Computed values

Q: What does r2SCAN+rVV10 give for ScTe$_4$Y$_2$ (space group C2/m)?
A: The elastic stiffness C11 is 81.2 GPa, the elastic stiffness C12 is 25.8 GPa, the elastic stiffness C13 is 32.4 GPa, the elastic stiffness C22 is 74.5 GPa, the elastic stiffness C23 is 28.2 GPa and the elastic stiffness C33 is 74.6 GPa.

Task: estimate the r²SCAN result for BeKLuS$_3$ (space group Cmcm).
Answer: K 3p electron count per atom (filled states) 6.0, barycentre of the filled part of the K 3p band referenced to the valence band edge E$_v$ -13.01 eV, Lu 5d electron count per atom (filled states) 1.9, Lu 4f electron count per atom (filled states) 14, barycentre of the filled part of the Lu 4f band referenced to the valence band edge E$_v$ -3.57 eV and S 3p electron count per atom (filled states) 4.8

Q: What does r²SCAN give for BaLa$_5$Zn$_6$ (space group Cmmm) (remark: metallic, and in good metals electrons carry most of the heat)?
A: The Pugh's ratio B/G is 1.77, the P-wave velocity V$_P$ is 3.50 km s⁻¹, the v$_t$ is 1.98 km s⁻¹, the average elastic wave velocity v$_m$ is 2.20 km s⁻¹, the θ$_D$ is 218 K and the κ$_L$,min is 0.46 W/(m K).

Task: estimate the r²SCAN result for HgNa$_2$Pb (space group Cmcm).
Answer: elastic stiffness C44 10.9 GPa, elastic stiffness C55 10.1 GPa and elastic stiffness C66 9.5 GPa